Simulation summary

With DFT-r2SCAN, we obtain for copper substituted for rhodium at the coincidence interface of RhAl(110) and oxygen-terminated alpha-quartz SiO₂(0001) (one solute atom per 1.25 nm², matched at 10:6 surface cells, rotated by 0°, SiO2 strained by 0.9% and -1.1%) (remark: not checked against measurements; an idealized interface, with no sites tried inside the SiO2; the partner has distorted; the conductor would break within itself first; the fracture surfaces are metastable; the bare oxygen-rich face may have a lower form) an energy to move a solute from a substitutional site in bulk RhAl to the RhAl fracture surface (negative if bound) of -2.45 eV.